First-principles data

- KLi2BN2 (I4/mmm): DFT-HSE06 calculated band gap 4.4 eV
- Ba$_{2}$FeUO$_{6}$ (Fm-3m, cubic), O self-interstitial (O$_\text{i}$): r²SCAN+U binding energy of one added O atom -1.10 eV, volume that one added O atom takes up 9.3 Å³, change of the cell's net moment with one O atom added 0.00 μB, size of the change of volume on adding one O atom 9.35 Å³
- Ba2MgBr6 (P21/c): r²SCAN+rVV10 shear modulus 11 GPa, Young's modulus 29 GPa
- W$_{3}$Al (Pm-3n, cubic): DFT-r2SCAN volume 15 Å³ per atom
- GaAlN2 (Pna21), neutral Al vacancy: r²SCAN+rVV10 change of the net moment by a vacancy 3 μB
- Fe$_{2}$Ga$_{3}$(01-11) (P-3m1, trigonal): DFT-r2SCAN work function 4.5 eV
- Ba$_{2}$ThO$_{4}$ (Pbam, orthorhombic): the study of doping limits (r²SCAN, against HSE06's band edges) n-type doping limit below the conduction-band bottom -0.10 eV, p-type doping limit above the valence-band top 0.93 eV
- ordered Ge$_{0.875}$Si$_{0.125}$ (P-43m, cubic): r²SCAN+rVV10 bulk modulus 77 GPa
- defect chalcopyrite cadmium aluminum sulfide, neutral Cd vacancy (V$_\text{Cd}$), cadmium chemical potential at its upper limit: DFT-r2SCAN defect formation energy 4.6 eV
- Mn$_{2}$VGe (F-43m, cubic): DFT-r2SCAN largest atomic moment 3.79 μB, magnetisation 1.02 T, size of the spin polarisation at Fermi level 100 %
- Zr$_{4}$GaC$_{3}$ (P6$_{3}$/mmc, hexagonal): DFT-r2SCAN calculated band gap 0.0 eV
- Fe$_{5}$Co$_{6}$Al(001) (Immm, orthorhombic): RPBE adsorption energy of O by RPBE -0.45 eV